Calculated properties

gaseous SnMeI3 (name: triiodo(methyl)tin) was studied in ωB97M-V without VV10//ωB97X-D3(BJ) (remark: not checked against measurements), where its isotropic static electronic polarizability equals 23.9 Å3.
gaseous SiEt (name: ethylsilicon) was studied in ωB97M-V without VV10//ωB97X-D3(BJ) (remark: not checked against measurements), where its isotropic static electronic polarizability equals 9.70 Å3.